Simulation summary

When Ba2TiO4 (P21/c) is measured, the density is 5.3 g/cm³ (pycnometric). HSE06 gives Ba2TiO4 (I4/mmm) a calculated smallest valence-to-conduction band separation at the same k-point of 3.51 eV, a calculated density of 6.04 g/cm³ and an E_hull (compound itself excluded from the hull) of 37 meV/atom.